Computed values

compound, symmetry, case, theory, remark, result
TiSi(210) slab with one Mo atom substituted at the Ti site 3.1 Å below its Si/Ti-terminated surface, -, lattice constants b < c < a, BEEF-vdW on rescaled rev-vdW-DF2 geometries, the same calculation in rev-vdW-DF2 missed its lab check on pure metals, "substitution energy (Mo taken from solid Mo, Ti returned to solid Ti) 0.75 eV; segregation energy (from the like site 5.1 Å deep, negative if this site is favored) -0.10 eV"
cubic La2O3, Ia-3, "Pd on La's site, on the 8a site with 6 O neighbours at a mean 2.45 Å", DD-RSH-CAM, -, zero phonon line (hole capture at charge -2) 3.55 eV; relaxation energy (hole capture at charge -2) 1.76 eV; mean phonon energy (hole capture at charge -2) 42 meV; classical barrier to nonradiative capture (hole capture at charge -2) 0.46 eV; emission peak if radiative (hole capture at charge -2) 1.80 eV; emission width at 300 K (hole capture at charge -2) 0.78 eV
amorphous ternary oxide containing indium and gallium in a mole ratio of 1 to 2, -, "O atom (bonded to 1 In and 2 Ga; 2.81 Å from the defect) at an O vacancy with one H 2.3 Å away (charge -1; as H on metal; the missing O was bonded to 1 In and 3 Ga; the metals nearest to the vacant site are Ga at 1.6 Å, Ga at 1.7 Å, Ga at 2.3 Å, In at 2.7 Å and Ga at 3.3 Å)", r²SCAN, "such values missed their lab check; a learned potential made the glass; metals trap two of the electrons, and in HSE06 such forms are almost never as stable as charge +1", quadrupole coupling C_Q of ¹⁷O 5.67 MHz; field-gradient asymmetry η 0.47
α-cristobalite SiO2(101) with 4.9 single silanols per nm², -, "band of the umbrella of CH3 bonded to Si (2 modes per cell) at the reacting site after the step O-H* + SiMe3(OMe) → O-SiMe2(OMe)* + CH4, 1.6 nm² cell", r²SCAN+rVV10, such values missed their lab check in r2SCAN+rVV10; the product may have lower forms, harmonic wavenumber of the band's lowest mode 1277 cm-1; harmonic wavenumber of the band's highest mode 1284 cm-1
C_Te/V_Te complex (vacancy on the opposite side of the layer) in free-standing monolayer 2H-MoTe2, -, -, rev-vdW-DF2, not checked against measurements, formation energy when neutral (from graphite and solid Te) 3.44 eV
reaction ScCp3* → Sc(cyclo[CCHCHCHCH])Cp2* + H* on Al/Sc-terminated Al3Sc(111) precovered with 3.4 C2H5 per nm², -, in-plane cell area 2.03 nm², r²SCAN+rVV10//rev-vdW-DF2, "the same calculation in rev-vdW-DF2 missed its lab check on clean surfaces' barriers; the layer rearranges into a higher form than its reference, and a lower one may exist; the surface itself rearranges", activation barrier from the adsorbed reactant 0.93 eV
reactant complex of the gas-phase oxidative addition CuCp + SiH2Cl2 → CuH(SiHCl2)Cp, -, spin-zero state, ωB97X-D3(BJ), -, Si-H distance (bond that the reaction breaks) 1.47 Å; Si-H Mayer bond order (bond that the reaction breaks) 0.94; Cu-Si distance (bond that the reaction forms) 2.82 Å; Cu-Si Mayer bond order (bond that the reaction forms) 0.12; Cu-H distance (bond that the reaction forms) 3.00 Å; Cu-H Mayer bond order (bond that the reaction forms) 0.00
amorphous InGaZnO4 of low density (5.24 g/cm³), -, "O atom (neighbours Ga at 1.84 Å (which has 4 O), Ga at 1.89 Å (4 O), Zn at 2.01 Å (5 O); 2.53 Å from the defect) at an O vacancy with one H 3.9 Å away (charge -1; as H on metal; the missing O was bonded to 2 In and 1 Ga; the metals nearest to the vacant site are In at 1.6 Å, In at 2.0 Å, In at 2.9 Å, In at 3.5 Å and Ga at 3.5 Å)", r²SCAN, "not checked against measurements; a learned potential made the glass; metals trap two of the electrons, and in HSE06 such forms are almost never as stable as charge +1; without the cell's charged background, about 0.2 eV higher per unit of positive charge; with the core hole its sign may differ", initial-state O 1s binding-energy shift (relative to its element's mean in the defect-free film) 0.06 eV; initial-state O 1s binding-energy shift (relative to the same atom without the defect) -0.81 eV
bare GaAs(110) slab, -, "etch step CH3Cl(g) → CH3 (on 1 As) + Cl (on 1 Ga) (CH3Cl breaking its C-Cl bond), simulation cell of 1.35 nm²", transition-state theory on RPBE//r²SCAN+rVV10, not checked against measurements, "log10 of the rate of crossing the barrier in s⁻¹ (from the gas at 1 Torr, per free site, 25 °C) -14.3; log10 of the rate of crossing the barrier in s⁻¹ (from the gas at 1 Torr, per free site, 250 °C) -7.3; log10 of the rate of crossing the barrier in s⁻¹ (from the gas at 1 Torr, per free site, 600 °C) -3.4"
SiO2 on polar GaN surfaces, -, N atom (bonded to 1 Si at 1.68 Å and 3 Ga at 2.05 to 2.07 Å; bonded to the added Si; 1.4 Å into the GaN from the interface at the Ga face (0001) of GaN) at a Ga dangling bond (backed by three N) with Si in place of the Ga (charge +2; 1.3 Å into the GaN from the interface at the Ga face (0001) of GaN) in a stack, PBEsol ΔSCF on HSE06 geometries, atoms' shifts narrowly missed their lab check; one small model of the interface, core-level N 1s binding-energy shift (relative to the mean line inside the GaN without the defect) 1.33 eV; initial-state part of the N 1s shift (relative to the mean line inside the GaN without the defect) 1.19 eV; final-state (screening) part of the N 1s shift (relative to the mean line inside the GaN without the defect) 0.14 eV
amorphous ternary oxide containing indium and gallium in a mole ratio of 2 to 1, -, "In atom (neighbours O at 2.07, 2.09, 2.16, 2.23, 2.37 and 2.55 Å; nearest metal Ga at 3.20 Å; 3.06 Å from the defect) at interstitial H (charge +1; as a hydroxyl; nearest metals In at 2.5 Å, In at 2.5 Å, In at 2.8 Å, In at 3.0 Å and In at 3.1 Å)", r²SCAN ΔSCF, "not checked against measurements; a learned potential made the glass; without the cell's charged background, about 0.2 eV higher per unit of positive charge", core-level In 3d binding-energy shift (relative to its element's mean in the defect-free film) 0.34 eV
shorted FeCAP made of (001)-oriented Pca21 Hf0.5Zr0.5O2 and Mo(110) electrodes, -, "8 cation planes thick, ordered alloy, bcc Mo strained to fit the film, abrupt single-domain model, polarization counted from cubic fluorite, with Zr in place of all the outermost cations at its top interface, polarized away from the top interface", r²SCAN+rVV10, not checked against measurements, out-of-plane polarization in the film's middle as a share of the bulk's 94 %